First-principles data

At the transition-state theory on optB88-vdW//r²SCAN+rVV10 level, the reaction HfCl4 → HfCl3* + Cl* at a full inhibitor layer of diethyl disulfide (bound by Et2S2 → 2 C2H5S*; 2.5 per nm²) on Ru (0001), bare (1.57 nm² periodic slab, gas held at 10 Pa) (remark: not checked against measurements; the inhibitors move aside, over an unknown barrier; the top may be a constrained point on the way into the layer; with estimated vibrations) shows a Arrhenius activation energy of the reaction from the adsorbed state (250 °C) of 0.70 eV, a log10 of the rate constant of the reaction from the adsorbed state in s⁻¹ (250 °C) of 6.3, a log10 of the reverse rate constant in s⁻¹ (250 °C) of 1.7 and a log10 of the forward rate per site in s⁻¹, ignoring the reverse reaction (250 °C) of -1.6.